DFT results

crystal	system	theory	energy relative to the unstrained cell [meV/atom]	uniaxial stress, positive in tension [GPa]
CuPt-ordered AlInP2	+2% uniaxial strain along [0001]	GGA-PBEsol	3.458	2.498